DFT results

Formula & Space group & Theory & Remark & Net moment [μB/atom] \\
\hline
TiVCl6 & R3 & r2SCAN+U & - & 0.38 \\
Ba3Ni3O8 & P-3m1 & r2SCAN+U & the magnetic order is undecided & 0.43 \\
InNiCl$_3$ & Pnma & r2SCAN+U+rVV10 & - & 0.00 \\
delafossite AgInO2 & R-3m & r2SCAN+rVV10 & - & 0.00 \\
Cr2MnB4 & Immm & DFT-r2SCAN & - & 0.00 \\
CuMg2CrSe4 & Cmmm & r2SCAN+rVV10 & - & 0.00 \\
LiRhGeO4 & Imma & DFT-r2SCAN & - & 0.00 \\
Pd$_3$Y$_6$La & P6$_3$mc & DFT-PBE & - & 0.16 \\
Re$_2$Mg$_3$B$_{10}$ & Cmmm & DFT-PBE & - & 0.00 \\
CaGeIrO$_6$ & P312 & DFT-r2SCAN & the magnetic order is undecided & 0.00 \\
Hg$_3$O$_5$Te & P3m1 & r2SCAN+rVV10 & - & 0.00 \\
MnS & P-3m1 & DFT-PBE & - & 0.00 \\
PbCdSe$_2$O$_8$ & P321 & DFT-r2SCAN & - & 0.00 \\
Ba3Sn2O5S2 & I4/mmm & DFT-r2SCAN & - & 0.00 \\
chalcopyrite copper indium telluride & - & DFT-r2SCAN & - & 0.00 \\
Ga$_3$Ir$_3$Nb$_3$Li & I-4m2 & DFT-r2SCAN & - & 0.00 \\
ordered Hg$_{0.75}$Cd$_{0.25}$Te & P-43m & DFT-r2SCAN & - & 0.00 \\
MnFeO3 & Cc & DFT-r2SCAN & the magnetic order is undecided & 0.00 \\
titanium monoxide & Fm-3m & r2SCAN+rVV10 & - & 0.00 \\
vacancy-ordered double perovskite cesium hafnium bromide & - & HSEsol & - & 0.00 \\
TaK$_3$Se$_4$ & I-43m & r2SCAN+rVV10 & - & 0.00 \\
Ho$_2$SeS$_2$ & C2 & DFT-r2SCAN & 4f moments left out & 0.00 \\
U$_6$Se$_5$S$_7$ & Amm2 & DFT-r2SCAN & the magnetic order is undecided & 0.67 \\
Ti$_4$SiC$_5$ & I4/m & DFT-PBE & - & 0.00 \\